DFT results

rhombohedral Nb1 O12 P3 Sn1 in R3c, (10-11) face, SnO-terminated, with 2 O beneath and, on the other side, O-terminated, with O, P, O, O and NbO beneath; r2SCAN; average surface energy 1.54 J m⁻²; directionally averaged mean tensile surface stress f 0.1 N/m